DFT results

InGaZnO4 in a low-density amorphous state at 5.53 g/cm³, O atom (bonded to 2 In and 1 Ga; 3.38 Å from the defect) at an O vacancy holding two H (charge 0; as two H on metals; the missing O was bonded to 3 In and 1 Ga; nearest metals Ga at 1.9 Å, In at 2.3 Å, In at 2.4 Å, In at 2.8 Å and In at 3.6 Å); r2SCAN (remark: not checked against measurements; a learned potential made the glass; includes a lasting rearrangement of the glass; with the core hole its sign may differ); initial-state chemical shift of the O 1s binding energy from its mean in the defect-free film -0.19 eV; change in the atom's initial-state O 1s binding energy on introducing the defect 0.05 eV
monoclinic HfO2 (space group P21/c), interstitial Ni, charge +2, no free-carrier scattering, 1e20 defects/cm³; PBEsol (partly with r2SCAN force constants) + T-matrix and Boltzmann transport (remark: the same calculation in r2SCAN missed its lab check on dopants that give free carriers; the defect's scattering is probably a little low; the host's anharmonic force constants fit less well than usual); mode-averaged phonon-defect scattering rate at ν = 1.5 THz 3.2 ns⁻¹; mode-averaged phonon-defect scattering rate at ν = 2 THz 8.2 ns⁻¹; mode-averaged phonon-defect scattering rate at ν = 3 THz 44 ns⁻¹; mode-averaged phonon-defect scattering rate at ν = 4 THz 73 ns⁻¹; mode-averaged phonon-defect scattering rate at ν = 6 THz 110 ns⁻¹; mode-averaged phonon-defect scattering rate at ν = 8 THz 93 ns⁻¹
methylated amorphous SiO2 (a model of SiOCH), with 2.8 Si-CH3 and 1.4 OH per nm², reaction O-[C3H9Si]* + AlCl3 → O-AlCl2* + [C3H9Si]Cl at a full inhibitor layer of (dimethylamino)trimethylsilane (bound by SiMe3(NMe2) + H* → SiC3H9* + C2H7N; 0.7 per nm²), 1.45 nm² cell, gas at 10 Pa; transition-state theory on HSE06-D3(BJ)//r2SCAN+rVV10 (remark: not checked against measurements; one patch of a glass that a learned potential made; the slab may have a lower form; with estimated vibrations); Arrhenius activation energy for reaction from the adsorbed state (250 °C) 1.41 eV; log10 of the rate constant from the adsorbed state in s⁻¹ at 250 °C -0.6; log10(k_rev/s⁻¹) at 250 °C 0.5; EA (Arrhenius) for volatile product desorption at 250 °C 1.12 eV; log10 k_des (k_des in s⁻¹) for the gaseous product at 250 °C 8.5; log10 of the reactive sticking coefficient at 250 °C -7.2
Rh(111) with 6.0 Cl/nm² on the terrace, etch step *RhCl + *Cl → RhCl2(g) (the Rh is an adatom, and takes Cl from the terrace), periodic surface cell, 0.99 nm² in area; RPBE//r2SCAN+rVV10 (remark: not checked against measurements; its electronic state is in doubt; other bonds change too; r2SCAN+rVV10's magnetism here may be an artefact; the open-shell product is less sure); desorption energy of the gaseous reaction product 1.56 eV; desorption energy of the gaseous product from its lowest adsorbed form found 2.16 eV
zinc-blende InAs (space group F-43m), Ti incorporated on the In sublattice, net charge +1 e; HSE06; on-site IFC of Ti (isotropic) 11.1 eV/Å²
the gas-phase dissociation SiF2⁻ → SiF + F⁻; ωB97M-V//ωB97X-D3(BJ) (remark: not checked against measurements); reaction energy for dissociation at 0 K 3.53 eV
(Lu, Ta) co-doped rutile TiO2 with 1 Lu and 1 Ta on Ti sites in 8 formula units, most stable of the configurations tested, unstressed, monoclinic Cm, axes as in ideal rutile with a ≤ b; LDA (remark: not checked against measurements); length of lattice vector a 4.628 Å; lattice constant b 4.628 Å; lattice parameter c 2.989 Å; cell volume divided by the number of formula units 32.00 Å³; largest deviation of α, β or γ from 90° 1.1 deg
Σ85 (920)[001] symmetric tilt grain boundary in fcc Cu; r2SCAN (remark: not checked against measurements); separation energy 2.77 J/m2
m-ZrO2, Cu interstitial; G0W0 from r2SCAN + r2SCAN relaxation energies (remark: a lower state may be missing; less sure for a partly filled d or f shell; the host's gap may be too narrow; not converged with the cell's size; not checked against measurements); transition level ε(+3/+2) measured from the VBM 0.93 eV; transition level ε(+2/+1) measured from the VBM 2.42 eV
wurtzite CdS, Ru incorporated on the Cd sublattice; r2SCAN+rVV10 (remark: this charge state isn't settled); nearest-neighbor Ru-S distance (charge state 0) 2.43 Å; Ru off-site displacement, q = 0 0.02 Å
CH3NCH2(a) → CH3NCH(a) + H(a) on the Mo(321) facet; harmonic transition-state theory on optB88-vdW//rev-vdW-DF2 (remark: the same calculation in rev-vdW-DF2 missed its lab check on barriers); log10(k1/s⁻¹), forward step, T = 200 °C 9.1; log10(k1/s⁻¹), forward step, T = 300 °C 9.8; log10(k1/s⁻¹), forward step, T = 400 °C 10.4; log10(k_rev/s⁻¹) at 300 °C, per site at unit coverages 4.7; log10 of the reaction probability per gas-surface collision at 300 °C 0.0
hydroxylated α-Al2O3(0001), with 5.1 terminal OH and 5.1 bridging OH per nm², reaction O-H* + HfCl4 → O-HfCl3* + HCl (first ligand exchange), 1.37 nm² cell; rev-vdW-DF2//r2SCAN+rVV10 (remark: r2SCAN+rVV10 missed its lab check on barriers; a higher saddle may lie on the way; other bonds change too); barrier height ΔE‡ referenced to the adsorbed reactant state 1.45 eV; overall energy barrier including desorption (largest rise from any state to a subsequent one) 1.45 eV
the gas-phase oxidative addition Ru(dmbd)(CO)2 + HCl → RuH(dmbd)Cl(CO)2, dmbd: 2,3-dimethylbutadiene; transition-state theory with Eckart tunneling on ωB97M-V//ωB97X-D3(BJ) (remark: this method missed its lab check on rates; part of the path wasn't followed, so the barrier may be higher; one step's saddle wasn't found in DFT; overstated, as the saddle lies below the reactants; may be far slower at low pressure); log10 k at 100 °C (high-pressure limit, k in cm³ molecule⁻¹ s⁻¹) -10.1; log10 k at 200 °C (high-pressure limit, k in cm³ molecule⁻¹ s⁻¹) -10.8; log10 k at 300 °C (high-pressure limit, k in cm³ molecule⁻¹ s⁻¹) -11.2; log10 k at 400 °C (high-pressure limit, k in cm³ molecule⁻¹ s⁻¹) -11.5
an isolated pair of neutral He and Ne atoms, lowest electronic state found, relative to the separate atoms; scalar-relativistic MP2 (remark: the same calculation in r2SCAN missed its lab check on noble gases' repulsion below 80 eV); interatomic potential at 0.25 Å 329.0 eV; interatomic potential at 0.3 Å 217.9 eV; interatomic potential at 0.35 Å 150.8 eV; interatomic potential at 0.4 Å 108.9 eV; interatomic potential at 0.45 Å 82.05 eV; interatomic potential at 0.5 Å 64.47 eV
amorphous gallium-zinc oxide (1:1 Ga:Zn), O atom (bonded to 2 Ga and 1 Zn; 3.01 Å from the defect) at interstitial H (charge -1; as H on metal; nearest metals Zn at 1.7 Å, Zn at 1.8 Å, Ga at 2.5 Å, Zn at 3.1 Å and Ga at 3.3 Å); r2SCAN (remark: not checked against measurements; a learned potential made the glass; usually not the lowest form at this charge; without the cell's charged background, about 0.2 eV higher per unit of positive charge; with the core hole its sign may differ); initial-state chemical shift of the O 1s binding energy from its mean in the defect-free film 0.08 eV; change in the atom's initial-state O 1s binding energy on introducing the defect -0.07 eV
silicon nitride wet-etch step in which H2O cleaves the Si-N bond of the model cluster Si(OH)3-N(SiH3)2 in aqueous solution, 3 additional explicit water molecules, pure water, associative mechanism; r2SCAN-D4/SMD//B3LYP-D4 (remark: this method missed its lab check; the change with temperature is unreliable; ωB97M-V's Si-N barriers are far below those from measured etch rates); log10 of the Eyring rate constant per bond (s⁻¹) in pure water at 80 °C -1.8; log10 of the Eyring rate constant per bond (s⁻¹) in pure water at 160 °C -1.0